Computed values

Within HSE06 with independent particles, defect chalcopyrite cobalt thiogallate is found to have a Abbe number on HSE06's bands of 15.9, an electronic permittivity by independent particles on HSE06's bands of 5.24 and an absorption coefficient at 248 nm on HSE06's bands of 39.66 per μm.
zirconium oxysulfide (ZrOS) [Pnma] was studied in HSE06 with independent particles, where its Abbe number on HSE06's bands equals 14.5, its electronic permittivity by independent particles on HSE06's bands equals 7.11 and its absorption coefficient at 193 nm on HSE06's bands equals 137.75 per μm.